{"compound": "bond scission of adsorbed NCCN that gives CCN* and N* on ruthenium (101̄5)", "method": "rev-vdW-DF2", "remark": "this method missed its lab check", "activation energy (E_a) relative to the adsorbed reactant state [eV]": 0.94}
{"compound": "reaction Si(CH3)(N(CH3)2)* → N(CH3)2* + SiCH3* on Mo(110)", "method": "RPBE//rev-vdW-DF2", "activation energy (E_a) relative to the adsorbed reactant state [eV]": 0.24}